DFT results

a free-standing (-111) film of 6 cation layers cut from monoclinic (P21/c) Hf0.5Zr0.5O2, Hf and Zr in alternate planes, with 2 H2O taken up on each face, doped with 2 La for Hf and 1 O vacancy per 44 Å² cell, dopants in the outermost cation layer at the face with the higher vacuum level before doping; one-shot HSE06 on r²SCAN+rVV10 orbitals and geometries (remark: the same calculation in r2SCAN+rVV10 missed its lab check; includes a lasting rearrangement of the host); ΔE_seg referenced to the film's central layers (negative if exothermic): -1.186 eV per La